Q: What does ωB97M-V//ωB97X-D3(BJ) give for the gas-phase ligand exchange Ru(dmpd)2 + Al(CH3)3 → Ru(dmpd)(CH3) + Al(dmpd)(CH3)2 (dmpd: 2,4-dimethylpentadienyl)?
A: The κ_Eckart (highest TS, 100 °C) is 1, the κ_Eckart (highest TS, 200 °C) is 1, the κ_Eckart (highest TS, 300 °C) is 1 and the κ_Eckart (highest TS, 400 °C) is 1.